LDA gives ordered Ge0.6Si0.4 [R-3m] an E_form of 0.02 eV atom⁻¹.
HSE06 predicts that LiScAgGa [I-4m2] has a volume per atom of 16.6 A^3/atom.
r2SCAN gives MnRh2Al3 [P4/mmm] (+2% biaxial strain in the (110) plane) a D(E) averaged from about 0.2 eV below to about 0.2 eV above E_F of 0.288 states/eV per atom, a spin polarization near E_F of -12.51 %, a maximum local spin moment of 3.136 μB, a strain energy E_s of 9.546 meV/atom and an average in-plane stress (σ_xx + σ_yy)/2 (tensile > 0) of 5.346 GPa.
r2SCAN gives In3LaPt [I4mm] an E_form of -0.74 eV atom⁻¹.